Computed values

tantalum phosphide (TaP) (space group #187), -2.25% isotropic strain within the (11-20) plane
functional: LDA (VWN)
density of states within about 0.2 eV of the Fermi level: 0.171 states/eV per atom
mean Fermi velocity: 4.113 10⁵ m/s

CuZrH6 (space group #166)
functional: r2SCAN
density of states within about 0.2 eV of the Fermi level: 0.157 states/eV per atom

HfNb2CN2 (space group Imm2)
functional: PBEsol
density of states within about 0.2 eV of the Fermi level: 0.309 states/eV per atom

Sn2Zn3As2O2 (space group #139)
functional: r2SCAN
remark: doubtful
density of states within about 0.2 eV of the Fermi level: 0.039 states/eV per atom

LaRe3Si2 (space group P6/mmm), +2% biaxial strain in the (0001) plane
functional: PBE
remark: doubtful: the k-mesh, or the interpolation on it, may be too coarse
density of states within about 0.2 eV of the Fermi level: 0.812 states/eV per atom

A15 Zr3Au, -2% isotropic strain within the (110) plane
functional: optB88-vdW
density of states within about 0.2 eV of the Fermi level: 1.102 states/eV per atom

CsCl-type VMn
functional: PBE
density of states within about 0.2 eV of the Fermi level: 0.372 states/eV per atom
mean Fermi velocity: 4.808 10⁵ m/s
shear modulus (Hill average): 116.2 GPa
Young's modulus (Hill average): 300.1 GPa
elastic constant C11: 481.3 GPa
elastic constant C12: 119.8 GPa

TaNb3N4 (space group R-3m)
functional: revPBE
density of states within about 0.2 eV of the Fermi level: 0.442 states/eV per atom

Ni3AgBi (space group P-6m2)
functional: LDA
density of states within about 0.2 eV of the Fermi level: 0.760 states/eV per atom

Zr2AgIn (space group #99), in the Ti2AgIn lattice
functional: LDA
density of states within about 0.2 eV of the Fermi level: 0.743 states/eV per atom
mean Fermi velocity: 3.583 10⁵ m/s

WC-type TaC (space group P-6m2)
functional: r2SCAN
density of states within about 0.2 eV of the Fermi level: 0.789 states/eV per atom
mean Fermi velocity: 3.789 10⁵ m/s
energy relative to the rocksalt structure: 438.8 meV/atom

aluminum antimonide (AlSb) (space group #63), uniaxial strain ∥ [010]: -1.5%
functional: PBEsol
density of states within about 0.2 eV of the Fermi level: 0.326 states/eV per atom
energy relative to the unstrained cell: 0.347 meV/atom
uniaxial stress, positive in tension: -0.358 GPa

fcc palladium
functional: PBE
density of states within about 0.2 eV of the Fermi level: 2.250 states/eV per atom
mean Fermi velocity: 2.678 10⁵ m/s
shear modulus (Hill average): 43.28 GPa
Young's modulus (Hill average): 119.5 GPa
elastic constant C11: 195.2 GPa
elastic constant C12: 153.1 GPa
experiment: shear modulus = 43 GPa (polycrystal, coarse-grained, fully dense), Young's modulus = 123 GPa (fcc), C11 = 224 GPa (fcc), C12 = 176 GPa (cubic, single crystal, 298 K, adiabatic)

Sn2CGe (space group #160), +1.5% isotropic strain within the (0001) plane
functional: PBE
density of states within about 0.2 eV of the Fermi level: 0.170 states/eV per atom

TiRu3Al6 (space group Amm2)
functional: PBEsol
density of states within about 0.2 eV of the Fermi level: 0.425 states/eV per atom

Pt3PdGeSi3 (space group #6), (010) in-plane biaxial strain of +3%, no out-of-plane cell relaxation
functional: PBEsol
density of states within about 0.2 eV of the Fermi level: 0.271 states/eV per atom
energy relative to the unstrained cell: 30.45 meV/atom
mean in-plane stress, positive in tension: 9.690 GPa